DFT results

When ZrTi2Ni6 (space group P-1) is calculated with DFT-r2SCAN, the resistivity times mean free path along worst axis is 22.1 ×10⁻¹⁶ Ω m².

We ran DFT-r2SCAN on ZrFeCoGe2 (space group I-4m2) and found that its resistivity times mean free path along worst axis is 22.5 ×10⁻¹⁶ Ω m².

When Ba6Rh2PtAg (space group R3) is calculated with DFT-r2SCAN, the resistivity times mean free path along worst axis is 42.2 ×10⁻¹⁶ Ω m².

We ran DFT-r2SCAN on CaScAu4Zn2 (space group R-3m) and found that its resistivity times mean free path along worst axis is 22.6 ×10⁻¹⁶ Ω m².

When Ti3CoNi2 (space group P-3m1) is calculated with DFT-r2SCAN, the resistivity times mean free path along worst axis is 16.7 ×10⁻¹⁶ Ω m² and the spin polarisation of current is -8 %.

We ran DFT-r2SCAN on ScHfZr4 (space group Immm) and found that its resistivity times mean free path along worst axis is 38.9 ×10⁻¹⁶ Ω m².

When CaRh4In3 (space group P4/mmm) is calculated with DFT-r2SCAN, the resistivity times mean free path along worst axis is 30.4 ×10⁻¹⁶ Ω m².

We ran DFT-r2SCAN on ScHf5Si4 (space group P4/m) and found that its resistivity times mean free path along worst axis is 26.6 ×10⁻¹⁶ Ω m² and its spin polarisation of current is 18 %.

We ran DFT-r2SCAN on CaHgPb (space group P6_3/mmc) and found that its resistivity times mean free path along worst axis is 32.6 ×10⁻¹⁶ Ω m².

When HfZrInC (space group P-3m1) is calculated with DFT-r2SCAN, the resistivity times mean free path along worst axis is 82.2 ×10⁻¹⁶ Ω m².

When HfZr6Zn2 (space group P-1) is calculated with DFT-r2SCAN, the resistivity times mean free path along worst axis is 22.1 ×10⁻¹⁶ Ω m².

When Hf5Co2 (space group C2/c) is calculated with DFT-r2SCAN, the resistivity times mean free path along worst axis is 45.2 ×10⁻¹⁶ Ω m².

When Ni2TaIn (space group P4/mmm) is calculated with DFT-r2SCAN, the resistivity times mean free path along worst axis is 15.0 ×10⁻¹⁶ Ω m².

When BaPt2CuZn4 (space group R-3m) is calculated with DFT-r2SCAN, the resistivity times mean free path along worst axis is 29.5 ×10⁻¹⁶ Ω m².

We ran DFT-r2SCAN on HfAu6In (space group C2/m) and found that its resistivity times mean free path along worst axis is 37.9 ×10⁻¹⁶ Ω m².

When La4AsTe2Se (space group P2/m) is calculated with r²SCAN+rVV10, the resistivity times mean free path along worst axis is 36.3 ×10⁻¹⁶ Ω m².